Calculated properties

formula & space group & case & functional & result \\
\hline
VMoSe3Te & P3m1, trigonal & Bi_V defect, 1 in 4 & rev-vdW-DF2 & density of states within about 0.4 eV of the Fermi energy 0.423 states/eV per atom; spin polarization near EF 10.75 %; M_tot per cell 2.849 μ_B; maximum spin magnetic moment on a single atom 0.988 μ_B \\
Ca2IrPd3Sn4 intermetallic & P-4m2, tetragonal & Sr_Ca defect, 1 in 8 & SOGGA & density of states within about 0.4 eV of the Fermi energy 0.478 states/eV per atom \\
barium arsenide Ba2As & Fm-3m, cubic & neutral V_As defect, 24-atom cell & r2SCAN & density of states within about 0.4 eV of the Fermi energy 0.775 states/eV per atom \\
Sc7Si2Te2 & Imm2 & In substituting for Si, 1 in 6 & r2SCAN & density of states within about 0.4 eV of the Fermi energy 0.903 states/eV per atom \\